Computed values

We ran r2SCAN+rVV10 on trigonal Co2AlSi2 in P-3m1 ((0001) biaxial strain, ε = +1%) and found that its electronic density of states near the Fermi level (within about 0.2 eV) is 0.298 states/eV per atom.
We ran BEEF-vdW on tetragonal TaRu2Si in P4/mmm and found that its electronic density of states near the Fermi level (within about 0.2 eV) is 0.663 states/eV per atom and its mean Fermi speed is 4.479 10⁵ m/s.
When Pd3PtPb4 in Pm (on the lattice of Pd3PtSn4) is calculated with DFT-r2SCAN, the electronic density of states near the Fermi level (within about 0.2 eV) is 0.281 states/eV per atom.
When tetragonal Pd3Zn in I4/mmm is calculated with HSE12s, the electronic density of states near the Fermi level (within about 0.2 eV) is 0.350 states/eV per atom and the mean Fermi speed is 4.250 10⁵ m/s.
When orthorhombic Cu2GeTe3 in Imm2 (uniaxial strain ε = -2.25% along [001]) is calculated with DFT-r2SCAN, the electronic density of states near the Fermi level (within about 0.2 eV) is 0.165 states/eV per atom, the E(ε) − E(0) is 1.723 meV atom⁻¹ and the uniaxial tensile stress (negative in compression) is -0.870 GPa.
We ran AM05 on tetragonal TiW2Al2 in P4/mbm and found that its electronic density of states near the Fermi level (within about 0.2 eV) is 0.368 states/eV per atom.
When 2H-TaTe2 in P63/mmc is calculated with r2SCAN+rVV10+SOC, the electronic density of states near the Fermi level (within about 0.2 eV) is 0.782 states/eV per atom.
When tetragonal NbTi2AlB in P4/mmm is calculated with DFT (LDA), the electronic density of states near the Fermi level (within about 0.2 eV) is 0.615 states/eV per atom.